DFT results

Interstitial chlorine in monoclinic zirconium titanium nitride Zr2TiN2 [C2/m, #12] was studied in r2SCAN (remark: with one N atom pushed out of its site), where its volume that one added Cl atom takes up equals 11.6 Å³. Within r2SCAN, interstitial Cl in Gd3Ga5O12 [Ia-3d] (remark: with one O atom pushed out of its site) is found to have a volume that one added Cl atom takes up of 21.2 Å³. Within r2SCAN, interstitial Cl in Hf3Zn3N [Fd-3m] is found to have a volume that one added Cl atom takes up of 12.9 Å³ and a change of the cell's net moment with one Cl atom added of 0.00 μB. Within r2SCAN, interstitial chlorine in hexagonal zirconium aluminum carbide Zr3Al3C5 [P6_3/mmc, #194] is found to have a volume that one added Cl atom takes up of 134.4 Å³ and a change of the cell's net moment with one Cl atom added of 0.00 μB. Interstitial Cl in Zr7O8N4 [P1] was studied in r2SCAN, where its volume that one added Cl atom takes up equals 18.5 Å³ and its change of the cell's net moment with one Cl atom added equals 1 μB. Interstitial Cl in Lu4Al2O9 [P21/c] was studied in r2SCAN, where its volume that one added Cl atom takes up equals 8.7 Å³ and its change of the cell's net moment with one Cl atom added equals 1 μB. Within r2SCAN, interstitial Cl in HfTi3N4 [Pm-3m] is found to have a volume that one added Cl atom takes up of 24.3 Å³ and a change of the cell's net moment with one Cl atom added of 0.00 μB. Interstitial chlorine in monoclinic tin telluride Sn5Te7 [C2/m, #12] was studied in r²SCAN+rVV10, where its volume that one added Cl atom takes up equals 40.5 Å³ and its change of the cell's net moment with one Cl atom added equals 0.00 μB.